DFT results

GaTe, sheet by HSE06@PBE → CBM depth below vacuum 3.50 eV
NbTi (Cmmm, #65), (100) facet, 4.8 Å thick layer by rev-vdW-DF2 → work function φ 3.77 eV
CoFe, (110) film, about 8 Å thick, with Al for the outermost Fe by LDA → work function φ 4.89 eV
NiSn (Pnma, #62), (010) facet, 9.5 Å thick layer by r2SCAN+rVV10 → work function φ 4.68 eV
Ge2SnSiO8 (P1) by RPBE → theoretical band-gap energy 3.53 eV
ordered AlP₀.₅As₀.₅ (P3m1, #156), (112̄0) facet, 4.0 Å thick layer by HSE06@PBE → theoretical direct band gap 3.025 eV
demicheleite-(I) (BiSI), (010) facet, 4.2 Å thick layer by GGA-PBEsol → mean distance to the closest neighbouring atom 2.729 Å, distance between the top and bottom atomic planes of the slab 3.297 Å, shortest interatomic contact 2.523 Å
MoS2, Re substituting for Mo in a sheet, 14.3% Re by GGA-PBEsol → height difference Δz between the highest and lowest atoms 3.122 Å, avg. dopant–NN distance (6 neighbors) 2.372 Å, relative change in area per atom 0.174 %